Computed values

| Compound | Case | Functional | Remark | E<sub>sol</sub> (monoclinic TaON consumed, monoclinic HfO<sub>2</sub> released) [eV per Ta] | Doping-induced change in the vacuum-level step (face with the higher undoped vacuum level minus face with the lower) [eV] |
|---|---|---|---|---|---|
| isolated slab with 6 metal-atom layers built from bulk ferroelectric Pca21 Hf<sub>0.5</sub>Zr<sub>0.5</sub>O<sub>2</sub> in the (100) orientation | polar axis c, Hf and Zr in alternate planes, 1×2 cell, bare, doped with 1 Ta for Hf and 1 N for O per 51 Å² cell, dopants in the second cation layer at the face with the lower vacuum level before doping | r²SCAN on r²SCAN+rVV10 geometries | not checked against measurements; the doped film is only metastable | 0.329 | 0.07 |